First-principles data

| Formula | Space group | Case | Functional | Remark | Result |
|---|---|---|---|---|---|
| ScSe2S | Cmcm | - | G₀W₀@r2SCAN | a lower bound | inelastic lifetime τ of 2 eV electrons in the G0W0 approximation 32.9 fs; λ_IMFP of electrons at an energy of 2 eV (G0W0) 11.1 nm |
| Be12Sn2O15 | P3m1 | - | r2SCAN | - | formation enthalpy -2.7 eV/atom |
| BiWSbO6 | Pca21 | - | r2SCAN+rVV10 with the gap of HSE06, with independent particles | - | film extinction coefficient at 193 nm 1.83; film refractive index at 193 nm 2.51 |
| IrTe2 | P-3m1 | - | r2SCAN | - | net transport spin polarization along the majority-spin direction 0.00 %; minimum plasma energy ħω_p over all directions 4.02 eV; maximum plasma frequency over all directions 5.47 eV; bulk resistivity times mean free path, ρ_0λ 13.3 10⁻¹⁶ Ω m²; ρ × λ (best axis) 11.3 10⁻¹⁶ Ω m²; resistivity–mean free path product along the least favorable axis 20.3 10⁻¹⁶ Ω m² |
| K3MoO4 | P2_1/m | - | r2SCAN+U | the magnetic order is undecided | largest atomic magnetic moment 0.40 Bohr magnetons; μ_0M 0.07 T; energy advantage of parallel spin alignment over the best alternative arrangement 0.0 meV per magnetic atom |
| α-BeH2 | Ibam | (1 1 0) slab | r2SCAN | - | ionization potential (IP) 7.7 eV |
| KZn4As2P | R-3m | - | r2SCAN+rVV10 | - | calculated VBM–CBM gap 0.1 eV |
| K2Pd | I4/mmm | - | Boltzmann transport at a constant relaxation time (r2SCAN's bands fitted to HSE06's, with spin-orbit coupling) | - | S (undoped, T = 600 K) 7 μV/K; conductivity effective mass at an electron concentration of 10²⁰ cm⁻³ and 600 K 0.41 m_e; n-type Seebeck coefficient S (CRTA, n = 10²⁰ cm⁻³, T = 600 K) 6 μV/K; hole conductivity effective mass m*_c (p = 10²⁰ cm⁻³, T = 600 K) 0.68 m_e; Seebeck coefficient at 600 K and a hole concentration of 10²⁰ cm⁻³ in the constant relaxation time approximation 8 μV/K; complexity factor (n-type, 10²⁰ carriers/cm³, 600 K) 1.1 |
| Tl2HgInO4 | P4/mmm | - | r2SCAN, from the optical spectrum | - | free-carrier plasma energy 5.15 eV |
| La2ScAlO6 | P2_1/c | - | HSE06 | - | calculated smallest direct band-gap energy E_g,dir 6.07 eV; bandgap calculated with spin–orbit coupling (SOC) 6.05 eV; volumetric mass density 6.15 g/cm3; ΔE vs. competing phases 20 meV atom⁻¹ |
| ordered KTl2LaSe0.25S2.75 | Pm | - | r2SCAN+rVV10 | - | formation enthalpy -1.4 eV/atom |
| In2PN | I-42d | - | HSEsol | - | calculated VBM–CBM gap 0.7 eV |